Calculated properties

Compound & Case & Theory & Remark & ΔQ relative to Zr self-diffusion (ΔE$_m$ − E$_b$, vacancy mechanism, E$_b$ > 0 for attraction) [eV] \\
\hline
Zr-site Cu in amorphous Zr$_{41}$Si$_{11}$N$_{48}$ & unweighted average over sites & PBEsol on r2SCAN geometries & not checked against measurements; a learned potential made the glass; other atoms move most in some hops; some hops don't start from their lowest state; some hops differ from the host atom's; only 2 sites gave a value; sites were chosen for an easy hop of the host's atom & -1.51 \\
Zr-site Sb in amorphous Zr$_{61}$Ni$_{39}$ & unweighted average over sites & PBEsol on r2SCAN geometries & the same calculation in r2SCAN missed its lab check; a learned potential made the glass; only 1 site gave a value; sites were chosen for an easy hop of the host's atom & 0.21 \\
Zr-site Ru in amorphous Ru$_{50}$Zr$_{50}$ & unweighted average over sites & RPBE on r2SCAN geometries & the same calculation in r2SCAN missed its lab check; a learned potential made the glass; only 1 site gave a value; sites were chosen for an easy hop of the host's atom & 0.40 \\
Zr-site Cu in amorphous ZrB$_2$ & unweighted average over sites & r2SCAN meta-GGA & not checked against measurements; a learned potential made the glass; some hops differ from the host atom's; some hops end in hardly any well; sites were chosen for an easy hop of the host's atom & -0.86 \\